| Crystal | System | Functional | Remark | Zn 2p3/2 XPS binding energy referred to the vacuum level of the surface before adsorption and calibrated to a single measured peak [eV] |
|---|---|---|---|---|
| hydroxylated wurtzite ZnO(0001) surface with 5.6 OH per nm² in bridge sites | surface Zn atom (bonded to 5 O; 1.2 Å below the adsorbate-free surface's top heavy atom; one of 2 alike) beside the adsorbed product of the step OH* + EtSH → SEt* + H2O, areal coverage of 0.92 per square nanometer | PBEsol ΔSCF on r²SCAN+rVV10 geometries | its lab check passed, but had no case like this; the slab has an unscreened polarization field; the slab's own field lowers the top's lines by roughly 0.2 eV against the substrate's; its calibration, in a metal, may not carry over; the product may have lower forms | 1024.18 |
| amorphous InGaZnO$_4$ surface at a coverage of 6.9 OH per nm² | surface Zn atom (bonded to 4 O; 1.5 Å below the adsorbate-free surface's top heavy atom) beside the adsorbed product of the step O-H* + O-Mg(C5H5)* → (O)2Mg* + CpH (earlier: MgCp2 binds at O-H and loses Cp as CpH), areal coverage of 0.86 per square nanometer | HSE06 ΔSCF on r²SCAN+rVV10 geometries | its lab check passed, but had no case like this; one small patch, and a learned potential made the glass; the surface is metastable, as it has a lower form; its calibration, in a metal, may not carry over; the product may have lower forms | 1026.05 |